BAl6P6As (R3m, #160) was studied in revPBE0 (remark: without LO-TO splitting), where its highest phonon wavenumber at q = 0 (without LO–TO splitting) equals 726 1/cm.
Within PET-MAD-S 1.6 (machine-learned potential), BeCd2ZnTe4 (I-4, #82) is found to have a compression modulus of 45 GPa.
WRh2Al (I4/mmm, #139) was studied in r²SCAN, where its formation energy per atom equals -0.41 eV/atom.
Lu7InO12 (Pm) was studied in r²SCAN, where its CBM effective mass equals 0.65 m_0.
MgHgTe2 (I-42d) (at 3 GPa) was studied in GGA-PBEsol (remark: doubtful), where its direction-averaged optical dielectric constant equals 8.667 and its long-wavelength index of refraction (isotropic average) equals 2.944.
Within r²SCAN, Rh2CuAl3 (P4/mmm, #123) is found to have a density of states within about 0.4 eV of the Fermi energy of 0.241 states/eV per atom.
Within HSE, Hf2InN (P63/mmc) is found to have an average volume per atom of 16.8 Å3/atom.
Within HSE, ordered Mg0.5Zn0.5Se (R-3m, #166) is found to have a calculated band-gap energy of 1.21 eV.
MgHfIr2 (Fm-3m) was studied in HSE, where its formation energy per atom equals -0.98 eV/atom.
Within PET-MAD-S 1.6 (machine-learned potential), Zr4SiGe7 (Cm) is found to have a formation energy per atom of -0.63 eV/atom.
SnSTe (P-3m1, #164) was studied in optB88-vdW (remark: without LO-TO splitting), where its highest phonon wavenumber at q = 0 (without LO–TO splitting) equals 265 1/cm.
Within r2SCAN+rVV10, YMn2Ga2C (P4/mmm) is found to have a magnetic moment per atom of 0.89 μB per atom.